Computed values

crystal, system, functional, ¹³C isotropic hyperfine parameter a_iso [MHz], b(¹³C) (where A∥ = a + 2b) [MHz], site spin magnetisation (Voronoi-cell integration) [electrons]
4H-SiC, "interstitial oxygen atom (O_i), 4H polytype, charge +1, spin 1/2, about Cs symmetry, nucleus: C with 4 Si at 1.86 to 1.93 Å, 3.07 Å from the atom with the most spin, mean of 2 alike", PBEsol on HSE06 geometries, 6.33, 1.99, 0.018